First-principles data

## WS2, sheet, two layers, turned 180°, S over W
HSEsol results
ionization potential (IP): 5.71 eV

## Bi2S3 (bismuth sulfide), freestanding sheet, bilayer, parallel stacking, S over Bi
revPBE+D3(BJ) results
ionization potential (IP): 6.03 eV

## BiAsSe2Te, sheet
DFT (r2SCAN) results
remark: doubtful
ionization potential (IP): 5.94 eV

## WSeTe, freestanding sheet, bilayer, parallel stacking, Te over Se
optB86b-vdW results
remark: doubtful
ionization potential (IP): 5.46 eV

## PbI2 (lead iodide), freestanding sheet, bilayer, 180° twist, I above subsurface I
HSE03 results
ionization potential (IP): 6.66 eV

## GaS (gallium(II) sulfide), freestanding sheet, bilayer, parallel stacking, S over S
PBE+D3(BJ) results
ionization potential (IP): 6.10 eV

## WSSe, freestanding sheet, two monolayers stacked with a 180° twist, selenium above sulfur
PBE+D3(BJ) results
remark: doubtful
ionization potential (IP): 5.77 eV

## SnS2 (tin disulfide), freestanding sheet, bilayer, 180° twist, S above subsurface S
PBE+D3(BJ) results
ionization potential (IP): 6.70 eV

## PtSe2 (platinum diselenide), freestanding sheet
PBE+D3(BJ) results
ionization potential (IP): 5.64 eV

## PbSe (lead selenide), freestanding sheet
DFT (LDA) results
remark: doubtful
ionization potential (IP): 6.57 eV

## InS (indium monosulfide), freestanding sheet, bilayer, parallel stacking, S over In
HSE06@PBE results
ionization potential (IP): 6.56 eV

## BiSbSeTe2, freestanding sheet, two monolayers stacked with a 180° twist, tellurium above selenium
hybrid DFT (HSE06) results
remark: doubtful
ionization potential (IP): 4.99 eV

## InTe (indium monotelluride), freestanding sheet, two monolayers stacked with a 180° twist, tellurium above tellurium
PBE+D3(BJ) results
ionization potential (IP): 5.17 eV

## MoTe2 (molybdenum ditelluride), freestanding sheet, two monolayers stacked with a 180° twist, tellurium above tellurium
optB88-vdW results
ionization potential (IP): 5.13 eV

## Bi2Te3 (bismuth telluride), freestanding sheet, bilayer, 180° twist, Te above subsurface Te
RPBE+D3 results
remark: doubtful
ionization potential (IP): 4.20 eV

## SnBiSbTe4, freestanding sheet, bilayer, 180° twist, Te above subsurface Te
DFT (PBEsol) results
remark: doubtful
ionization potential (IP): 4.81 eV